Q: What does DFT-r2SCAN give for a B–N defect pair (B_Ga–Nᵢ) in wurtzite GaN (charge 0, Cs symmetry, local vibrational mode: the 5th highest of 10) (remark: may lie within the host's longitudinal optical band)?
A: The squared amplitude of the normalised mass-weighted eigenvector on one N atom at a distance of 1.66 Å from the defect B is 0.34, the KE(defect B)/KE(mode) is 0.18, the mode kinetic energy fraction on N at 1.36 Å from the defect's N is 0.10, the fractional contribution to the mode's kinetic energy from the larger contributor of 2 nitrogen atoms 1.64 Å from the defect's boron is 0.09, the fractional contribution to the mode's kinetic energy from the smaller contributor of 2 nitrogen atoms 1.64 Å from the defect's boron is 0.09 and the KE(defect N)/KE(mode) is 0.05.